DFT results

## Mo3Si (Pm-3n), W on Mo's site
DFT-r2SCAN results
remark: not checked against measurements
dissolution energy of W with elemental bulk W and Mo as reference states: 0.36 eV